Hf7TiO16 in #225 (compare: mixture) was studied in PBEsol, where its volume in PBEsol equals 10.50 Å³ per atom and its formation energy in PBEsol equals -3.402 eV per atom.